Calculated properties

crystal & space group & expt. & method & result \\
\hline
CdO & P6$_3$/mmc & - & DFT-r2SCAN & lattice contribution to the thermal conductivity along a at room temperature (Boltzmann transport, r2SCAN functional) 12.31 W/mK; κ$_L$ along b at room temperature (r2SCAN, phonon BTE) 12.31 W/mK; lattice contribution to the c-axis thermal conductivity at room temperature from Boltzmann transport theory at the r2SCAN level 21.07 W/mK; thermal-conductivity-weighted median phonon mean free path at room temperature from r2SCAN BTE calculations 57.8 nm; r2SCAN-BTE orientationally averaged lattice thermal conductivity at room temperature in the isotopically pure limit 15.53 W/mK; four-phonon contribution to the total scattering rate of heat-carrying phonons at room temperature (BTE, r2SCAN) 12.8 % \\
MgBeGe$_2$As$_4$ & I$\bar{4}$ & - & r2SCAN+rVV10 & lattice contribution to the thermal conductivity along a at room temperature (Boltzmann transport, r2SCAN functional) 24.33 W/mK; κ$_L$ along b at room temperature (r2SCAN, phonon BTE) 24.33 W/mK; lattice contribution to the c-axis thermal conductivity at room temperature from Boltzmann transport theory at the r2SCAN level 22.54 W/mK; thermal-conductivity-weighted median phonon mean free path at room temperature from r2SCAN BTE calculations 373.6 nm; r2SCAN-BTE orientationally averaged lattice thermal conductivity at room temperature in the isotopically pure limit 24.30 W/mK; four-phonon contribution to the total scattering rate of heat-carrying phonons at room temperature (BTE, r2SCAN) 9.0 % \\
ilmenite-type MgSnO$_3$ & R$\bar{3}$ & MgSnO3 (phase not stated): thermal conductivity = 0.0761 W/(cm K), or 7.61 W/(m K) (317.3 K, bulk density 5.18 g/cm3, water absorption 0.26%), thermal conductivity = 0.0808 W/(cm K) (321.7 K, bulk density 5.18 g/cm3, water absorption 0.26%) & DFT-r2SCAN & lattice contribution to the thermal conductivity along a at room temperature (Boltzmann transport, r2SCAN functional) 14.00 W/mK; κ$_L$ along b at room temperature (r2SCAN, phonon BTE) 14.00 W/mK; lattice contribution to the c-axis thermal conductivity at room temperature from Boltzmann transport theory at the r2SCAN level 13.05 W/mK; thermal-conductivity-weighted median phonon mean free path at room temperature from r2SCAN BTE calculations 93.5 nm; r2SCAN-BTE orientationally averaged lattice thermal conductivity at room temperature in the isotopically pure limit 14.01 W/mK; four-phonon contribution to the total scattering rate of heat-carrying phonons at room temperature (BTE, r2SCAN) 3.9 % \\
CuAu-type AgInS$_2$ & - & - & DFT-r2SCAN & lattice contribution to the thermal conductivity along a at room temperature (Boltzmann transport, r2SCAN functional) 1.74 W/mK; κ$_L$ along b at room temperature (r2SCAN, phonon BTE) 1.74 W/mK; lattice contribution to the c-axis thermal conductivity at room temperature from Boltzmann transport theory at the r2SCAN level 0.89 W/mK; thermal-conductivity-weighted median phonon mean free path at room temperature from r2SCAN BTE calculations 7.9 nm; r2SCAN-BTE orientationally averaged lattice thermal conductivity at room temperature in the isotopically pure limit 1.46 W/mK; four-phonon contribution to the total scattering rate of heat-carrying phonons at room temperature (BTE, r2SCAN) 42.4 % \\
chalcopyrite MgSnAs$_2$ & - & - & r2SCAN+rVV10 & lattice contribution to the thermal conductivity along a at room temperature (Boltzmann transport, r2SCAN functional) 12.88 W/mK; κ$_L$ along b at room temperature (r2SCAN, phonon BTE) 12.88 W/mK; lattice contribution to the c-axis thermal conductivity at room temperature from Boltzmann transport theory at the r2SCAN level 13.44 W/mK; thermal-conductivity-weighted median phonon mean free path at room temperature from r2SCAN BTE calculations 278.0 nm; r2SCAN-BTE orientationally averaged lattice thermal conductivity at room temperature in the isotopically pure limit 13.32 W/mK; four-phonon contribution to the total scattering rate of heat-carrying phonons at room temperature (BTE, r2SCAN) 10.7 % \\
Ag$_2$ZnSnTe$_4$ & I$\bar{4}$ & - & DFT-r2SCAN & lattice contribution to the thermal conductivity along a at room temperature (Boltzmann transport, r2SCAN functional) 1.70 W/mK; κ$_L$ along b at room temperature (r2SCAN, phonon BTE) 1.70 W/mK; lattice contribution to the c-axis thermal conductivity at room temperature from Boltzmann transport theory at the r2SCAN level 1.66 W/mK; thermal-conductivity-weighted median phonon mean free path at room temperature from r2SCAN BTE calculations 109.8 nm; r2SCAN-BTE orientationally averaged lattice thermal conductivity at room temperature in the isotopically pure limit 1.69 W/mK; Γ$_{4ph}$/Γ$_{total}$ of heat-carrying phonons (r2SCAN, 300 K) 26.1 % \\
delafossite TmAgO$_2$ & - & - & DFT-r2SCAN & lattice contribution to the thermal conductivity along a at room temperature (Boltzmann transport, r2SCAN functional) 12.53 W/mK; κ$_L$ along b at room temperature (r2SCAN, phonon BTE) 12.53 W/mK; lattice contribution to the c-axis thermal conductivity at room temperature from Boltzmann transport theory at the r2SCAN level 14.93 W/mK; thermal-conductivity-weighted median phonon mean free path at room temperature from r2SCAN BTE calculations 52.9 nm; r2SCAN-BTE orientationally averaged lattice thermal conductivity at room temperature in the isotopically pure limit 13.38 W/mK; four-phonon contribution to the total scattering rate of heat-carrying phonons at room temperature (BTE, r2SCAN) 25.5 % \\
AgMg$_2$AlTe$_4$ & I$\bar{4}$2m & - & DFT-r2SCAN & lattice contribution to the thermal conductivity along a at room temperature (Boltzmann transport, r2SCAN functional) 2.93 W/mK; κ$_L$ along b at room temperature (r2SCAN, phonon BTE) 2.93 W/mK; lattice contribution to the c-axis thermal conductivity at room temperature from Boltzmann transport theory at the r2SCAN level 2.97 W/mK; thermal-conductivity-weighted median phonon mean free path at room temperature from r2SCAN BTE calculations 109.6 nm; r2SCAN-BTE orientationally averaged lattice thermal conductivity at room temperature in the isotopically pure limit 2.97 W/mK; four-phonon contribution to the total scattering rate of heat-carrying phonons at room temperature (BTE, r2SCAN) 21.7 % \\
AgAlTe$_2$ & I$\bar{4}$2d & - & DFT-r2SCAN & lattice contribution to the thermal conductivity along a at room temperature (Boltzmann transport, r2SCAN functional) 1.65 W/mK; κ$_L$ along b at room temperature (r2SCAN, phonon BTE) 1.65 W/mK; lattice contribution to the c-axis thermal conductivity at room temperature from Boltzmann transport theory at the r2SCAN level 1.58 W/mK; thermal-conductivity-weighted median phonon mean free path at room temperature from r2SCAN BTE calculations 67.2 nm; r2SCAN-BTE orientationally averaged lattice thermal conductivity at room temperature in the isotopically pure limit 1.63 W/mK; four-phonon contribution to the total scattering rate of heat-carrying phonons at room temperature (BTE, r2SCAN) 24.1 % \\
Cu$_2$CdSnTe$_3$Se & Cm & - & r2SCAN+rVV10 & lattice contribution to the thermal conductivity along a at room temperature (Boltzmann transport, r2SCAN functional) 4.54 W/mK; κ$_L$ along b at room temperature (r2SCAN, phonon BTE) 4.42 W/mK; lattice contribution to the c-axis thermal conductivity at room temperature from Boltzmann transport theory at the r2SCAN level 3.96 W/mK; thermal-conductivity-weighted median phonon mean free path at room temperature from r2SCAN BTE calculations 100.9 nm; r2SCAN-BTE orientationally averaged lattice thermal conductivity at room temperature in the isotopically pure limit 4.26 W/mK; four-phonon contribution to the total scattering rate of heat-carrying phonons at room temperature (BTE, r2SCAN) 15.9 % \\
ZnGeTeO$_6$ & P312 & - & DFT-r2SCAN & lattice contribution to the thermal conductivity along a at room temperature (Boltzmann transport, r2SCAN functional) 8.81 W/mK; κ$_L$ along b at room temperature (r2SCAN, phonon BTE) 8.81 W/mK; lattice contribution to the c-axis thermal conductivity at room temperature from Boltzmann transport theory at the r2SCAN level 5.38 W/mK; thermal-conductivity-weighted median phonon mean free path at room temperature from r2SCAN BTE calculations 26.4 nm; r2SCAN-BTE orientationally averaged lattice thermal conductivity at room temperature in the isotopically pure limit 7.81 W/mK; four-phonon contribution to the total scattering rate of heat-carrying phonons at room temperature (BTE, r2SCAN) 14.1 % \\
Cs$_2$SnSe$_3$ & C2/m & - & r2SCAN+rVV10 & lattice contribution to the thermal conductivity along a at room temperature (Boltzmann transport, r2SCAN functional) 0.26 W/mK; κ$_L$ along b at room temperature (r2SCAN, phonon BTE) 0.48 W/mK; lattice contribution to the c-axis thermal conductivity at room temperature from Boltzmann transport theory at the r2SCAN level 0.26 W/mK; thermal-conductivity-weighted median phonon mean free path at room temperature from r2SCAN BTE calculations 3.5 nm; r2SCAN-BTE orientationally averaged lattice thermal conductivity at room temperature in the isotopically pure limit 0.36 W/mK; four-phonon contribution to the total scattering rate of heat-carrying phonons at room temperature (BTE, r2SCAN) 30.4 % \\
CuZn$_2$InSe$_4$ & I$\bar{4}$2m & - & DFT-r2SCAN & lattice contribution to the thermal conductivity along a at room temperature (Boltzmann transport, r2SCAN functional) 8.26 W/mK; κ$_L$ along b at room temperature (r2SCAN, phonon BTE) 8.26 W/mK; lattice contribution to the c-axis thermal conductivity at room temperature from Boltzmann transport theory at the r2SCAN level 8.28 W/mK; thermal-conductivity-weighted median phonon mean free path at room temperature from r2SCAN BTE calculations 120.3 nm; r2SCAN-BTE orientationally averaged lattice thermal conductivity at room temperature in the isotopically pure limit 8.38 W/mK; four-phonon contribution to the total scattering rate of heat-carrying phonons at room temperature (BTE, r2SCAN) 14.3 % \\
AgCd$_2$AlSe$_4$ & I$\bar{4}$2m & - & DFT-r2SCAN & lattice contribution to the thermal conductivity along a at room temperature (Boltzmann transport, r2SCAN functional) 1.94 W/mK; κ$_L$ along b at room temperature (r2SCAN, phonon BTE) 1.94 W/mK; lattice contribution to the c-axis thermal conductivity at room temperature from Boltzmann transport theory at the r2SCAN level 1.93 W/mK; thermal-conductivity-weighted median phonon mean free path at room temperature from r2SCAN BTE calculations 100.4 nm; r2SCAN-BTE orientationally averaged lattice thermal conductivity at room temperature in the isotopically pure limit 1.95 W/mK; four-phonon contribution to the total scattering rate of heat-carrying phonons at room temperature (BTE, r2SCAN) 31.2 % \\
AuInSe2 & I-42m & - & DFT-r2SCAN & lattice contribution to the thermal conductivity along a at room temperature (Boltzmann transport, r2SCAN functional) 3.37 W/mK; κ$_L$ along b at room temperature (r2SCAN, phonon BTE) 3.37 W/mK; lattice contribution to the c-axis thermal conductivity at room temperature from Boltzmann transport theory at the r2SCAN level 1.08 W/mK; thermal-conductivity-weighted median phonon mean free path at room temperature from r2SCAN BTE calculations 33.6 nm; r2SCAN-BTE orientationally averaged lattice thermal conductivity at room temperature in the isotopically pure limit 2.62 W/mK; four-phonon contribution to the total scattering rate of heat-carrying phonons at room temperature (BTE, r2SCAN) 14.8 % \\
CeOBr2 & P63/mmc & - & r2SCAN+rVV10 & lattice contribution to the thermal conductivity along a at room temperature (Boltzmann transport, r2SCAN functional) 4.56 W/mK; κ$_L$ along b at room temperature (r2SCAN, phonon BTE) 4.56 W/mK; lattice contribution to the c-axis thermal conductivity at room temperature from Boltzmann transport theory at the r2SCAN level 1.15 W/mK; thermal-conductivity-weighted median phonon mean free path at room temperature from r2SCAN BTE calculations 21.5 nm; r2SCAN-BTE orientationally averaged lattice thermal conductivity at room temperature in the isotopically pure limit 3.44 W/mK; four-phonon contribution to the total scattering rate of heat-carrying phonons at room temperature (BTE, r2SCAN) 9.0 % \\